Computed values

We ran r2SCAN+rVV10 on a Si atom (bonded to 4 F, and to Si of the surface) of intact adsorbed SiF4 on clean C54-TiSi₂(001) (surface concentration Γ = 0.64 nm⁻²) (remark: the thin slab distorts; the surface is metastable, as it has a lower form; a bond of the surface opens) and found that its shortest Si–F bond is 1.58 angstrom, its longest Si–F bond length is 1.82 angstrom, its d(Si_ads–Si_surf) is 2.37 angstrom and its height relative to the topmost heavy atom of the surface before adsorption is 2.0 angstrom.